{"compound": "interstitially incorporated V in amorphous Si3N4", "system": "charge 0, mean over cells' lowest sites", "method": "DFT-r2SCAN", "remark": "not checked against measurements; a learned potential made the glass; the guest binds to a flaw of the glass in some cells", "solution energy relative to bulk V [eV]": 0.42, "solution energy relative to a free vanadium atom [eV]": -4.23}
{"compound": "cubic AuAl2", "space_group": "Fm-3m, cubic", "system": "point defect Ru_Al", "method": "RPBE on r2SCAN geometries", "remark": "not checked against measurements", "solution energy of Ru relative to bulk Ru and bulk Al [eV]": 2.00}
{"compound": "orthorhombic TiSi2", "space_group": "Cmcm, orthorhombic", "system": "point defect Cd_Si, the lowest of the inequivalent sites", "method": "optB86b-vdW on r2SCAN geometries", "remark": "not checked against measurements", "solution energy of Cd relative to bulk Cd and bulk Si [eV]": 1.22}
{"compound": "additional magnesium atom in the amorphous Zn2SiO4 matrix", "system": "charge +2, Fermi level at mid-gap, mean over cells' lowest sites", "method": "PBEsol on r2SCAN geometries", "remark": "not checked against measurements; a learned potential made the glass", "solution energy relative to bulk Mg [eV]": -4.11, "solution energy relative to a free magnesium atom [eV]": -5.83}
{"compound": "hexagonal ZrB2", "space_group": "P6/mmm, hexagonal", "system": "bound C–vacancy pair, with the vacancy on the Zr site,, C next to 3 B, host B displaced off the lattice sites, including the vacancy's formation, C taken from CH4 with release of H2, removed Zr referred to the pure element", "method": "r2SCAN+rVV10 on rescaled r2SCAN geometries", "remark": "not checked against measurements", "E_sol (no ZPE) [eV]": 9.96, "ZPE-corrected solution energy (ZPE from r2SCAN) [eV]": 9.40}
{"compound": "orthorhombic RhSi", "space_group": "Pnma, orthorhombic", "system": "point defect K_Rh, rich limits set by the pure elements or spontaneous vacancies, ignoring other compounds", "method": "RPBE on r2SCAN geometries", "remark": "not checked against measurements", "heat of solution of bulk potassium at the Rh-rich limit [eV]": 6.04, "heat of solution of bulk potassium at the Si-rich limit [eV]": 4.46}
{"compound": "cubic RhAl", "space_group": "Pm-3m, cubic", "system": "point defect Li_Rh", "method": "optB86b-vdW on r2SCAN geometries", "remark": "not checked against measurements", "solution energy of Li relative to bulk Li and bulk Rh [eV]": 1.61}
{"compound": "orthorhombic TiSi", "space_group": "Pnma, orthorhombic", "system": "point defect Sb_Ti", "method": "RPBE on r2SCAN geometries", "remark": "not checked against measurements", "solution energy of Sb relative to bulk Sb and bulk Ti [eV]": 4.78}
{"compound": "Ti", "space_group": "P63/mmc", "system": "P trapped at a vacancy, P next to 12 Ti, including the vacancy's formation, P taken from PH3 with release of H2", "method": "r2SCAN+rVV10 on rescaled r2SCAN geometries", "remark": "not checked against measurements", "E_sol (no ZPE) [eV]": -2.01, "ZPE-corrected solution energy (ZPE from r2SCAN) [eV]": -2.22}
{"compound": "single Rh interstitial in amorphous SiOₓ, x = 1.75", "system": "charge +3, Fermi level at mid-gap, mean over cells' lowest sites", "method": "DFT-r2SCAN", "remark": "not checked against measurements; the glass is a bond-switching model; charge or spin leaves the guest in some cells; an electronic state is unsure", "solution energy relative to bulk Rh [eV]": 9.41, "solution energy relative to a free rhodium atom [eV]": 4.01}
{"compound": "RuSi", "space_group": "Pm-3m", "system": "Ni on Si's site", "method": "PBEsol on r2SCAN geometries", "remark": "not checked against measurements; may not be converged with the cell's size", "solution energy of Ni relative to bulk Ni and bulk Si [eV]": 1.11}
{"compound": "cubic RuAl", "space_group": "Pm-3m, cubic", "system": "point defect Hf_Al, rich limits set by the pure elements or spontaneous vacancies, ignoring other compounds", "method": "DFT-r2SCAN", "remark": "not checked against measurements", "heat of solution of bulk hafnium at the Ru-rich limit [eV]": -1.74, "heat of solution of bulk hafnium at the Al-rich limit [eV]": -0.32}
{"compound": "glassy Ga2O3", "system": "one Ne atom, at one cell's lowest site, centred 2.41 Å from the nearest atom of the undisturbed glass, closest contact Ne to O 2.54 Å", "method": "r2SCAN+rVV10", "remark": "not checked against measurements; a learned potential made the glass", "E(host + dissolved gas) − E(host) − E(free gas) [eV]": 0.11, "solution-energy zero-point correction ΔE_ZPE [eV]": 0.03}
{"compound": "glassy GeS2", "system": "one CH4 molecule, at one cell's lowest site, centred 2.98 Å from the nearest atom of the undisturbed glass, closest contact H to S 2.77 Å", "method": "PBE0-D3(BJ) on r2SCAN+rVV10 geometries", "remark": "not checked against measurements; a learned potential made the glass", "E(host + dissolved gas) − E(host) − E(free gas) [eV]": -0.21}
{"compound": "cubic ZrC", "space_group": "Fm-3m, cubic", "system": "point defect Nb_Zr", "method": "PBEsol on r2SCAN geometries", "remark": "not checked against measurements", "solution energy of Nb relative to bulk Nb and bulk Zr [eV]": 0.40}
{"compound": "cubic Mo3Si", "space_group": "Pm-3n, cubic", "system": "point defect Pt_Si, rich limits set by the pure elements or spontaneous vacancies, ignoring other compounds", "method": "PBEsol on r2SCAN geometries", "remark": "not checked against measurements", "heat of solution of bulk platinum at the Mo-rich limit [eV]": -0.52, "heat of solution of bulk platinum at the Si-rich limit [eV]": 0.97}